First-principles data

1. α-cristobalite SiO2(101) with 4.9 single silanols per nm², N atom (in a molecule with no bond to the surface; bonded to 2 N; accepting 2 H bonds from O) of intact adsorbed benzotriazole, coverage 0.61 per nm²: r2SCAN+rVV10 shortest N-N bond distance 1.30 Å, longest N-N bond distance 1.33 Å, shortest H···acceptor distance among hydrogen bonds accepted from O 1.98 Å, height relative to the topmost heavy atom of the surface before adsorption 1.2 Å
2. hydroxylated monoclinic HfO2(-111), with 2.3 terminal OH and 2.3 bridging OH per nm², N atom (bonded to 2 N, and to Hf of the surface) of intact adsorbed benzotriazole, coverage 0.76 per nm²: r2SCAN+rVV10 shortest N-N bond distance 1.30 Å, longest N-N bond distance 1.34 Å, adsorbate–substrate bond distance d(N–Hf) 2.42 Å, height relative to the topmost heavy atom of the surface before adsorption 0.6 Å